Calculated properties

Crystal; Symmetry; Functional; ΔEf [eV/atom]; experiment
rhombohedral In2Cs2O3; R32, no. 155; r2SCAN+rVV10; -1.57; -
orthorhombic InBa4O; Cmcm, no. 63; vdW-DF3-opt2; -1.07; -
cubic Au4MgY; F-43m, no. 216; DFT-r2SCAN; -0.52; -
NaAl4W3Re4O27; P21; DFT-r2SCAN; -2.30; -
CdGeS; Imm2; r2SCAN+rVV10; -0.47; -
Sr5CaO6; C2/m; DFT-r2SCAN; -3.01; -
orthorhombic Nb2MgO4; Pnnm, no. 58; DFT-r2SCAN; -2.75; -
CaNbPd6; Fm-3m; DFT-r2SCAN; -0.51; -
Hf2Zr2CuAu; P4/mmm; DFT-r2SCAN; -0.29; -
2H-MoS2; P63/mmc; rev-vdW-DF2; -0.96; formation enthalpy -276.14 kJ/mol (2H, 298 K)
orthorhombic OsB2; Pnma, no. 62; DFT-HSE06; -0.17; -
MnAl3N4; P-43m; DFT-r2SCAN; -1.21; -
WSi2O6; I-42m; r2SCAN+U; -2.50; -
tetragonal IrSnIn5Si2O8S; I4, no. 79; r2SCANh; -1.77; -
tetragonal Rh3Li2As; P4/nmm, no. 129; DFT-r2SCAN; -0.44; -
hexagonal Mo5As4Se; P-6m2, no. 187; DFT-r2SCAN; -0.21; -